Calculated properties

compound; space group; system; method; result
PtCuAl4 (110); Cmme; 6.7 Å thick film; r2SCAN; work function Φ 4.50 eV
AuGa2; -; (111) thin film, about 7 Å thick, with aluminum in place of the outermost gallium; PBE; electronic DOS in a window of about ±0.2 eV centered on the Fermi energy 0.407 states/eV per atom
LaCu2; P6/mmm; -; SevenNet-0 (machine-learned potential); ΔHf -0.23 eV atom⁻¹
hcp Al; P63/mmc; neutral Al interstitial, 48-atom cell; PBEsol; maximum displacement of a host atom from its unrelaxed position 1.378 Å
SnGeSi2O8; Cmm2; neutral Vac_O (next to 1 Ge and 2 Si), 24-site supercell; r2SCAN; "calculated largest energy gap near the Fermi level 2.421 eV; calculated electronic gap between occupied and empty levels 2.421 eV"
Ga3AlN4 (11-20); P3m1; 6.4 Å thick film; HSE06@PBE; valence band maximum below the vacuum level 6.75 eV
PdTa2N3Br3; Cm; -; PBE0@PBE; calculated direct band gap 2.532 eV
Hf3ZrTi2N6; P2/m; -; LDA; electronic DOS in a window of about ±0.4 eV centered on the Fermi energy 0.359 states/eV per atom